{"formula": "KH2CoPO5", "sg": "Pmn21", "case": "neutral H vacancy, 40-atom cell", "xc": "GGA-PBEsol", "total spin magnetic moment of the cell [μ_B]": 13, "highest spin magnetic moment among all atomic sites [μ_B]": 2.649}
{"formula": "GeS₂", "sg": "P4₂/nmc", "case": "tantalum replacing germanium, 1 out of 8", "xc": "TASK", "remark": "doubtful", "total spin magnetic moment of the cell [μ_B]": 0.102, "highest spin magnetic moment among all atomic sites [μ_B]": 0.070}
{"formula": "CrTi₂ZrN₄", "sg": "P4/mmm", "case": "tin replacing zirconium, 1 out of 4", "xc": "r2SCAN meta-GGA", "remark": "doubtful", "total spin magnetic moment of the cell [μ_B]": 10.72}
{"formula": "trirutile Ta₂VO₆", "case": "tellurium replacing tantalum, x_Te = 25%", "xc": "GGA-PBEsol", "remark": "not the ground state", "total spin magnetic moment of the cell [μ_B]": 5, "highest spin magnetic moment among all atomic sites [μ_B]": 1.760}
{"formula": "InAl₅As₆", "sg": "P1", "case": "neutral antisite aluminum on the arsenic sublattice (site 3 of 3), 36-atom simulation cell", "xc": "AM05", "remark": "doubtful: the moment doesn't fit the electron count, so bands are partly filled on this k-mesh", "total spin magnetic moment of the cell [μ_B]": 1.356, "highest spin magnetic moment among all atomic sites [μ_B]": 0.379}
{"formula": "GeBi₂Te₄", "sg": "R3̄m", "case": "platinum replacing germanium, 1 out of 4", "xc": "BEEF-vdW", "remark": "doubtful", "total spin magnetic moment of the cell [μ_B]": 0.136, "highest spin magnetic moment among all atomic sites [μ_B]": 0.036}
{"formula": "InVO₄-I", "case": "niobium replacing indium (site 2 of 2), 1 out of 4", "xc": "GGA-PBEsol", "total spin magnetic moment of the cell [μ_B]": 2, "highest spin magnetic moment among all atomic sites [μ_B]": 0.383}
{"formula": "InGa6As7", "sg": "R3m", "case": "neutral Ga vacancy (site 4 of 6), 42-atom cell", "xc": "r²SCAN+D3(BJ)", "remark": "doubtful: the moment doesn't fit the electron count, so bands are partly filled on this k-mesh", "total spin magnetic moment of the cell [μ_B]": 1.458, "highest spin magnetic moment among all atomic sites [μ_B]": 0.205}
{"formula": "2H-AgAlO₂", "case": "chromium replacing silver, 1 out of 8", "xc": "MS0", "total spin magnetic moment of the cell [μ_B]": 4.998, "highest spin magnetic moment among all atomic sites [μ_B]": 3.978}
{"formula": "Mg₂CuGaSe₄", "sg": "I4̄2m", "case": "arsenic replacing selenium, 1 out of 20", "xc": "optPBE-vdW", "total spin magnetic moment of the cell [μ_B]": 0.960, "highest spin magnetic moment among all atomic sites [μ_B]": 0.191}
{"formula": "ZnSnGe₂O₇", "sg": "C2", "case": "neutral antisite zinc on the germanium sublattice, 33-atom simulation cell", "xc": "r2SCAN meta-GGA", "total spin magnetic moment of the cell [μ_B]": 2}
{"formula": "chalcopyrite AgAlSe2", "sg": "I-42d", "case": "Zr substituting for Al, 1 in 10", "xc": "DFT-LDA", "total spin magnetic moment of the cell [μ_B]": 0.926, "highest spin magnetic moment among all atomic sites [μ_B]": 0.816}
{"formula": "ZnMnAsO", "sg": "P4mm", "case": "neutral interstitial arsenic, 32-atom simulation cell", "xc": "HSE06 hybrid DFT", "total spin magnetic moment of the cell [μ_B]": 2.193, "highest spin magnetic moment among all atomic sites [μ_B]": 4.442}
{"formula": "CaBiO3", "sg": "R3", "case": "Na substituting for Ca (site 2 of 2), 25% Na", "xc": "r2SCAN meta-GGA", "total spin magnetic moment of the cell [μ_B]": 1, "highest spin magnetic moment among all atomic sites [μ_B]": 0.170}
{"formula": "NiCl₂", "sg": "P6₃mc", "case": "tellurium replacing chlorine (site 2 of 2), 1 out of 16", "xc": "MGGAC", "total spin magnetic moment of the cell [μ_B]": 14.99, "highest spin magnetic moment among all atomic sites [μ_B]": 1.642}
{"formula": "Mg₂VRh₅B₂", "sg": "P4/mbm", "case": "titanium replacing vanadium, 1 out of 4", "xc": "GGA-PBEsol", "remark": "doubtful", "total spin magnetic moment of the cell [μ_B]": 0.816}